According to GGA-PBEsol, wolframite InTaO4 (space group P2/c) (-1% uniaxial strain along [100]) has a d_max from In to its first coordination shell of 2.224 Å and an average lateral strain of 0.397 %.
At the r²SCAN level, Hf5TiRh8In2 (space group P2/m) (+1.2% biaxial strain in the (100) plane) shows a d_max from In to its first coordination shell of 3.300 Å and a (100) out-of-plane strain of -1.075 %.
According to HSE, In5AlP6 (space group Pm) (+0.75% biaxial strain in the (010) plane) has a d_max from In to its first coordination shell of 2.604 Å and a (010) out-of-plane strain of -0.479 %.
According to r²SCAN, In6S7 (space group P21/m) (+1.6% uniaxial strain along [010]) has a d_max from In to its first coordination shell of 3.112 Å and an average lateral strain of -0.479 %.
According to r²SCAN, Pt7In3 (space group C2/m) (+1.6% uniaxial strain along [010]) has a d_max from In to its first coordination shell of 3.133 Å and an average lateral strain of -0.621 %.
According to GGA-PBEsol, InGa5P6 (space group Pmm2) has a d_max from In to its first coordination shell of 2.521 Å.
According to r²SCAN, Pd4AuIn (space group C2/m) (+1.6% biaxial strain in the (001) plane) has a d_max from In to its first coordination shell of 2.863 Å and a (001) out-of-plane strain of -2.114 %.
According to r²SCAN, In2Te (space group Cmcm) (at 2 GPa) has a d_max from In to its first coordination shell of 3.131 Å and a volume change of -5.582 %.
At the r²SCAN level, CaAuIn (space group Pnma) (at 3 GPa) shows a d_max from In to its first coordination shell of 2.855 Å and a volume change of -4.167 %.
According to r²SCAN, AgAu5In4Sb4 (space group P-1) (at 6 GPa) (remark: doubtful) has a d_max from In to its first coordination shell of 2.905 Å.
At the r²SCAN level, Pd2Pt6In (space group Imm2) (+0.75% biaxial strain in the (100) plane) shows a d_max from In to its first coordination shell of 2.860 Å and a (100) out-of-plane strain of -1.095 %.
According to r²SCAN, In2TeS (space group Ima2) has a d_max from In to its first coordination shell of 4.258 Å.
According to HSE, InGa4P3Sb2 (space group Imm2) (+0.8% uniaxial strain along [001]) has a d_max from In to its first coordination shell of 2.750 Å and an average lateral strain of -0.238 %.
At the r²SCAN level, Pt3Pd2In (space group Fddd) (at 10 GPa) shows a d_max from In to its first coordination shell of 2.811 Å and a volume change of -4.183 %.
According to r²SCAN, AlInBi4Se8 (space group P2/m) (+1% uniaxial strain along [100]) has a d_max from In to its first coordination shell of 2.828 Å and an average lateral strain of -0.398 %.
At the r²SCAN level, Pt10CdIn (space group Cmmm) shows a d_max from In to its first coordination shell of 2.845 Å.
According to GGA-PBEsol, In8Ge3 (space group C2/m) (+2.4% biaxial strain in the (001) plane) has a d_max from In to its first coordination shell of 3.520 Å.
According to r²SCAN, Ti5In (space group Cmmm) has a d_max from In to its first coordination shell of 2.988 Å.
According to GGA-PBEsol, In2Se (space group Fmm2) (at 3 GPa) has a d_max from In to its first coordination shell of 3.054 Å and a volume change of -10.79 %.
At the HSE level, In2Ga2BAs5 (space group Cm) (+2% uniaxial strain along [100]) shows a d_max from In to its first coordination shell of 2.669 Å and an average lateral strain of -0.316 %.
According to r²SCAN, In7N3Sb2As2 (space group P1) (remark: doubtful: a label or description may not fit the structure that was computed) has a d_max from In to its first coordination shell of 2.770 Å.
At the r²SCAN level, LaInHgS3 (space group Cmcm) (-0.5% uniaxial strain along [100]) shows a d_max from In to its first coordination shell of 3.222 Å and an average lateral strain of 0.154 %.
At the HSE06+D3 level, AlIn3Br12 (space group C2) (+1.6% biaxial strain in the (100) plane) shows a d_max from In to its first coordination shell of 2.705 Å and a (100) out-of-plane strain of -0.741 %.
According to r²SCAN, Sr2IrInO6 (space group C2/m) (-0.75% biaxial strain in the (001) plane) has a d_max from In to its first coordination shell of 2.138 Å and a (001) out-of-plane strain of 0.779 %.